Compound  Symmetry  System  Method  Remark  Result
Zn3FeO4  No. 38  spin-parallel state  DFT (PBEsol)  -  atomic volume 12 A^3/atom
CoCuAs  P4/nmm  -  DFT (PBEsol)  -  density of states within about 0.2 eV of the Fermi energy 0.788 states/eV per atom; spin polarization near the Fermi level 9.27 %; single-crystal elastic constant C11 209.9 GPa; single-crystal elastic constant C12 108.0 GPa; single-crystal elastic constant C13 128.9 GPa; single-crystal elastic constant C33 286.6 GPa
TiZrHfSe6  No. 149  -  rev-vdW-DF2  -  density of states within about 0.2 eV of the Fermi energy 0.161 states/eV per atom
Ta2Sn2O7  No. 12  -  r2SCAN meta-GGA  -  average distance from the Ta site to its 4 nearest neighbors 1.910 Å
Ni7Mo  No. 225  -  DFT (PBEsol)  doubtful  highest spin magnetic moment among all atomic sites 0.553 μB
AlSbSe  No. 11  -  HSE06+D3  -  computed VBM–CBM gap 1.9 eV
NiPd2Fe  No. 10  at a pressure of 4 GPa  DFT (PBEsol)  -  atomic volume 13 A^3/atom
YNi4B  P6/mmm  at 5 GPa  r2SCAN meta-GGA  -  atomic volume 12 A^3/atom
Pd4ZrHf2Ge2Si2  No. 71  -  PET-OMat-S (machine-learned potential)  -  atomic volume 17 A^3/atom
Ba4SiGe3  No. 8  -1.6% uniaxial strain parallel to [010]  HSE06 hybrid DFT  -  density of states within about 0.2 eV of the Fermi energy 0.220 states/eV per atom; strain energy 1.580 meV atom⁻¹; uniaxial stress (tension positive) -1.007 GPa
Ni2TiPdGe2  No. 187  -  DFT (PBEsol)  -  density of states within about 0.2 eV of the Fermi energy 0.748 states/eV per atom
Ti3Te4  R-3  -  DFT (PBEsol)  -  lowest Γ-point phonon frequency excluding acoustic modes (imaginary reported as negative) 55.63 1/cm